- LaCu₂ (P6/mmm): linear response in PBEsol λ 0.41
- SrNiSb (I41md): linear response in PBEsol λ 0.26
- Nb₂Se (P4/nmm): linear response in r2SCAN λ 0.92
- PaPt₃ (P6₃/mmc): linear response in PBEsol λ 0.26
- Re₂BeAl (P4mm): linear response in PBEsol λ 0.36
- Lu₂RuIn (P4/mmm): linear response in PBEsol λ 0.23
- Ti₂CN (I4₁/amd): linear response in PBEsol λ 0.39
- ZrTi₂O (Cmmm): linear response in PBEsol λ 0.34